Calculated properties

formula, space group, system, functional, remark, result
CH3C(CH2)NH2 on the mixed aluminum/nickel-terminated NiAl (110) surface, -, -, r2SCAN+rVV10//rev-vdW-DF2, the same calculation in rev-vdW-DF2 missed its lab check on binding energies, Gibbs free energy change on adsorption (harmonic) at 200 °C and 10 Pa 0.27 eV; Gibbs free energy change on adsorption (harmonic) at 300 °C and 10 Pa 0.52 eV; Gibbs free energy change on adsorption (harmonic) at 400 °C and 10 Pa 0.77 eV
non-crystalline SiO2 with 4.1 surface OH groups per square nanometer, -, "reaction Ru(tmm)(CO)3 → Ru(tmm)(CO)2* + CO (Ru(tmm)(CO)3 = tricarbonyl(trimethylenemethane)ruthenium) at a full inhibitor layer of CF3COOH (bound by CF3COOH + OH* → C2O2F3* + H2O; 3.4 per nm²), supercell area of 1.45 nm²", rev-vdW-DF2//r2SCAN+rVV10, not checked against measurements; an unconfirmed saddle; one patch of a glass that a learned potential made; the slab has a lower form, "transition-state energy referenced to the reactants at infinite separation 1.82 eV; ETS − EIS, with the adsorbed state as initial state (IS) 2.32 eV; ETS(inhibited) − ETS(uninhibited), each at its best site 0.73 eV"
reaction Al(CH3CH(CH2)CH3)(iPr-amd)* → Al(CH3CH(CH2)CH3)* + iPr-amd* on Al-terminated θ-CuAl2(001), -, "iPr-amd: N,N'-diisopropylacetamidinate", rev-vdW-DF2, the saddle has no imaginary mode on a rigid slab; DFT didn't follow the whole path, "aluminum-nitrogen distance in the activated complex (bond being broken) 3.32 angstrom; ZPE correction to Ea,fwd -0.04 eV"
non-crystalline HfO2 with 6.7 surface OH groups per square nanometer, -, "reaction O-H* + HfCl4 → O-HfCl3* + HCl, 1.19 nm² slab cell, gas phase at 10 Pa", transition-state theory on r2SCAN+rVV10, this method missed its lab check on sticking probabilities; one patch of a glass that a learned potential made, "Arrhenius Ea of the reaction from the adsorbed state at 250 °C 1.09 eV; log10 of the attempt frequency for reaction from the adsorbed state in s⁻¹ at 250 °C 12.5; log10 of the surface reaction rate constant relative to the adsorbed state, k in s⁻¹, T = 250 °C 1.9; log10(k_rev/s⁻¹) at 250 °C 10.5; log10 of the reactive uptake coefficient at 250 °C 0.0"
a-InGaZnO (In:Ga:Zn = 2:1:2), -, "Zn atom (bonded to 4 O; 3.95 Å from the defect) at interstitial H (charge +1; as a hydroxyl; nearest metals Zn at 2.5 Å, Zn at 2.6 Å, In at 2.8 Å, Zn at 2.9 Å and Zn at 3.0 Å)", r²SCAN, such values missed their lab check; a learned potential made the glass, C_Q(⁶⁷Zn) 21.5 MHz; asymmetry ηQ of the quadrupole coupling tensor 0.42
hydrogen-terminated Si(111) surface with one H atom bonded to each topmost Si, -, "reaction Si-H* + MgCp2 → Si-Mg(C5H5)* + CpH (ligand exchange on a hydrogen-ended surface), simulation cell of area 1.15 nm²", r2SCAN+rVV10, -, "transition-state shift in the cell's outward dipole with respect to the surface before the reaction step 0.41 e Å; Hirshfeld partial charge of the reacting Si at the TS -0.03 e; Hirshfeld partial charge of the reacting H at the TS -0.01 e; Hirshfeld partial charge of the reacting Mg at the TS 0.47 e; μ_after − μ_before for the surface in this step (per cell, outward component, without any gaseous product) 0.21 e Å"
interstitial molecular O2 in amorphous Ga2O3, -, "site bordering a void, geometry at charge 0: spin-triplet O2, both O atoms without metal bonds", HSE06, "a learned potential made the glass; not checked against measurements, and a related check on crystals missed; one site in one model", effective electron correlation energy (U) 0.03 eV
the gas-phase dissociation ZrCp(NMe2)⁻ → Zr(NMe2)⁻ + Cp, -, -, ωB97M-V//ωB97X-D3(BJ), not checked against measurements; a ground state's spin is unsure, dissociation energy D_0 4.17 eV
rhombohedral BaTiO3, -, Ge_Ba center, r²SCAN, -, "shortest Ge–O separation, defect charge +2 1.82 angstrom; off-center displacement of Ge (charge state +2) 1.14 angstrom; shortest Ge–O separation, defect charge 0 2.01 angstrom; off-center displacement of Ge (charge state 0) 0.81 angstrom"
clean C54-TiSi2(001), -, "C atom (in C4F5; bonded to 2 C, and to Ti of the surface) of reacted octafluorocyclobutane (split into F (on Ti), C4F5 (on Ti) and 2 × F (on Si and Ti)), surface concentration Γ = 0.64 nm⁻²", r2SCAN+rVV10, "the thin slab distorts; the surface is metastable, as it has a lower form; other products may be lower", shortest C–C bond length 1.35 angstrom; maximum C–C bond length 1.53 angstrom; C–Ti(surf) bond length 2.15 angstrom; height above the topmost non-hydrogen atom of the adsorbate-free surface 2.2 angstrom
perovskite-structured SrTiO3, -, "(001) film clamped to the lattice of BaSnO3, space group Ima2, pseudocubic axes a ≤ b, single domain at 0 K and fixed strain", r2SCAN+rVV10 with PBEsol's Born charges and ε∞, "this method missed its lab check; the cell is polar, so this may be a frozen ferroelectric's response; omits the quantum motion that keeps real SrTiO3 non-polar", minimum eigenvalue of the total (electronic + ionic) dielectric tensor 18.7; middle eigenvalue of the static dielectric tensor 35.3; maximum static dielectric eigenvalue ε_max 37.0
a-InGaZnO (In:Ga:Zn = 4:1:1), -, "In atom (bonded to 6 O at 2.10 to 2.40 Å), quenched, defect-free, sample ID 3", r²SCAN, "such values missed their lab check, which had only other elements; a learned potential made the glass", ¹¹⁵In C_Q 153 MHz; asymmetry ηQ of the quadrupole coupling tensor 0.68
w-Al0.67Sc0.33N with 18.8% Ti and 6.25% compensating vacancies on the cation sublattice, -, "zero external stress, random alloy modelled by one Al20Sc16Ti9N48 SQS", r2SCAN+rVV10, this method missed its lab check, "thickness-extensional coupling factor squared, k_t² 44.3 %"
wurtzite GaN, P6_3mc, "Al_Ga–V_Ga, charge -1, spin 1, about C1 symmetry, nucleus: Ga with 4 N at 1.93 to 1.98 Å, 1.93 Å from the atom with the most spin", HSE06, -, ⁶⁹Ga nuclear quadrupole coupling eQV_zz/h 16.8 MHz; asymmetry of the EFG tensor 0.16; net spin within the atom's Voronoi cell -0.006 electrons; site-projected net spin of s character (PAW sphere) -0.005 electrons; net p-electron spin within the atom's projector augmented-wave sphere -0.011 electrons; Nd↑ − Nd↓ in the atom's PAW sphere 0.008 electrons
a-InGaZnO (In:Ga:Zn = 1:4:1), -, "O atom (bonded to 3 Ga at 1.83 to 2.01 Å), quenched, defect-free, sample ID 2", LAK on r2SCAN geometries, such values missed their lab check; a learned potential made the glass, ¹⁷O QCC (C_Q) 4.35 MHz
a-InGaZnO (In:Ga:Zn = 1:3:6), -, "Zn atom (bonded to 4 O; to 5 O without the defect; 3.16 Å from the defect) at interstitial H (charge +1; as a hydroxyl; nearest metals Ga at 2.4 Å, Zn at 2.4 Å, Ga at 2.6 Å, In at 2.9 Å and Ga at 3.1 Å)", HSE06 on r2SCAN geometries, such values missed their lab check; a learned potential made the glass, C_Q(⁶⁷Zn) 31.4 MHz
Ga-Zn-O in the amorphous phase (Ga:Zn at. ratio 1:2), -, "Zn atom (bonded to 4 O; 3.93 Å from the defect) at interstitial H (charge +1; as a hydroxyl; nearest metals Ga at 2.4 Å, Zn at 2.4 Å, Zn at 2.4 Å, Zn at 2.7 Å and Zn at 2.9 Å)", LAK on r2SCAN geometries, such values missed their lab check; a learned potential made the glass; includes a lasting rearrangement of the glass, C_Q(⁶⁷Zn) -26.2 MHz
amorphous InGaZnO4 quenched at 270 K/ps, -, "Ga atom (bonded to 4 O at 1.80 to 1.89 Å) (the higher in coupling of 2 such), quenched, defect-free, sample ID 8", r²SCAN, such values missed their lab check; a learned potential made the glass, ⁷¹Ga NMR quadrupolar coupling parameter C_Q -12.5 MHz; asymmetry ηQ of the quadrupole coupling tensor 0.81
NiCl2 (10-14) surface, -, "reaction Ni* + 2 Cl* + en(g) → Ni vacancy + NiCl2(en)(g) (en = ethylenediamine) at a top Ni atom (originally bonded to 5 Cl), cell area 1.44 nm²", ωB97M-V//r2SCAN+rVV10, not checked against measurements, energy change of the overall reaction per etched atom 1.12 eV
gas-phase DEA reaction GeFI3 + e⁻ → GeI3 + F⁻, -, -, r2SCAN-D4//ωB97X-D3(BJ), not checked against measurements, thermodynamic threshold energy at 0 K 1.39 eV
Pd15P2, R-3, cell and coordinates from the r²SCAN meta-GGA, HSE06 + Boltzmann transport with a constant mean free path, not checked against measurements, "transverse ordinary magnetoresistance Δρ/ρ0 (three-axis mean, B × mean free path = 100 T·nm) 4.2 %; transverse ordinary magnetoresistance Δρ/ρ0 (three-axis mean, B × mean free path = 1000 T·nm) 86 %; orbital Δρ∥/ρ0 averaged over three axes at Bℓ = 100 T·nm 2.3 %; orbital Δρ∥/ρ0 averaged over three axes at Bℓ = 1000 T·nm 36 %"
elementary step CH2CHCH2O* + O* → CH2CHCHO* + OH* on Cu(111), -, -, r2SCAN+rVV10//rev-vdW-DF2, not checked against measurements, "reaction energy E_rxn, non-interacting separate adsorbates -0.45 eV"
H3O⁺-mediated Si–N hydrolysis in the SiN_x cluster model Si(NHSiH3)(NH2)2-NH2 in aqueous acid, -, "3 added explicit waters, c(etchant) = 1 mol/L, along the associative path", PBE0-D3(BJ)/SMD//B3LYP-D4, this method missed its lab check, Gibbs energy ΔG of the post-reactive complex relative to the reactants at infinite separation (25 °C) -117.4 kJ mol⁻¹
gaseous GeMe2Br, -, name: bromodimethylgermanium, ωB97X-D3(BJ), -, ZPE 2.018 eV
"hydroxylated α-Al2O3(0001), with 15.3 bridging OH per nm²", -, "band of the antisymmetric deformation of SiH3 bonded to O (2 modes per cell) at the reacting site after the step O-H* + SiH3(NSi2H6) → O-SiH3* + disilazane, 1.4 nm² cell", r2SCAN+rVV10, not checked against measurements; the product may have lower forms, out-of-plane IR intensity per cell 41 km/mol
elementary step Ti(NH3)I* → Ti(NH2)I* + H* at the N/Ti-terminated (100) surface of TiN, -, -, r2SCAN+rVV10//rev-vdW-DF2, this method puts whole depositions too far uphill, "reaction energy E_rxn, non-interacting separate adsorbates -0.91 eV"
the gas-phase reaction Mo(tBu)F5 → MoF5 + tBu, -, -, a collision-limit estimate on PBE0-D3(BJ), not checked against measurements, "maximum possible log10 k∞ at 200 °C, k∞ in s⁻¹ 11.4; maximum possible log10 k∞ at 300 °C, k∞ in s⁻¹ 13.0"
yttrium- and titanium-doped Pca2_1 ZrO2 with the two dopants on 12.5% and 6.25% of the cation sites respectively and 3.12% of the O sites vacant for charge compensation, -, "zero external stress, random alloy modelled by one Zr26Y4Ti2O62 SQS", HSE06, the polar phase is strongly distorted, "tr(ε^S)/3 (static, relative) 26.7; static relative permittivity εr along the long axis a at constant strain 22.2; low-frequency dielectric constant along [010], clamped cell 27.4; static dielectric constant along the polar c axis at fixed strain 30.5"
single SnSe2 sheet placed on a single polar sheet of CuInP2Se6, -, "√3×√3/1×1 supercell, twist angle 30°, polar layer strained to match, its polarization pointing away from SnSe2, which is on its Cu-free side", rev-vdW-DF2, not checked against measurements, E_VBM(SnSe2) − E_vac(below the polar layer) -5.722 eV; energy of the SnSe2 conduction band minimum minus that of the polar layer 0.147 eV; ECB of SnSe2 on the vacuum scale (zero in the vacuum beneath the polar layer) -4.962 eV
transition state for gas-phase ligand exchange between TiBr4 and SiH2Cl2 to give TiHBr3 and SiHBrCl2, -, on the singlet potential energy surface, ωB97X-D3(BJ), -, r(Si–Br) for the bond being formed 2.44 angstrom; MBO(Si···Br) for the bond being formed 0.68
wurtzite InN, P6_3mc, "H_i center, charge state +1, free-carrier scattering neglected, defect concentration 1 × 10²⁰ cm⁻³, directionally averaged", r2SCAN + T-matrix and Boltzmann transport, "this method missed its lab check on dopants that give free carriers; the defect's scattering is probably a little low; rough, as an atom is too loosely held to be harmonic", reduction in lattice thermal conductivity at 300 K 46 %; increase in thermal resistivity at 300 K 7.2 m K/kW
amorphous In-Ga-Zn oxide (In:Ga:Zn = 10:1:1), -, "In atom (bonded to 6 O; 3.59 Å from the defect) at interstitial H (charge -1; as H on metal; nearest metals In at 1.9 Å, In at 2.2 Å, In at 2.5 Å, In at 3.4 Å and In at 3.6 Å)", r²SCAN, "such values missed their lab check, which had only other elements; a learned potential made the glass; usually not the lowest form at this charge; includes a lasting rearrangement of the glass; the sign means little, as η is near 1", ¹¹⁵In C_Q -56 MHz; asymmetry ηQ of the quadrupole coupling tensor 0.95